First-principles data

Compound & Symmetry & Case & Method & Result \\
\hline
hexagonal BaPtO₃ (barium platinate) & P6₃mc, #186 & - & DFT-PBEsol & highest zone-centre vibration of the computed cell 618.9 cm⁻¹ \\
In$_{3}$GaP$_{3}$As & Amm2 & ε$_{biax}$ = +1% in the (001) plane & DFT-PBEsol & lowest optical phonon at the zone centre (negative if imaginary) 50.76 cm⁻¹ \\
AuGeTe$_{4}$ & C2/m & +2.4% biaxial strain parallel to (010), zero out-of-plane strain & DFT-r2SCAN & density of states within about 0.2 eV of the Fermi level 0.486 states/eV per atom; energy relative to the unstrained cell 7.260 meV/atom; mean in-plane stress, positive in tension 1.496 GPa \\
NiAs-type TiAs & P6$_{3}$/mmc & under an applied pressure of 4 GPa & r2SCAN+rVV10 & density of states within about 0.2 eV of the Fermi level 0.728 states/eV per atom; mean Fermi velocity 3.285 10⁵ m/s \\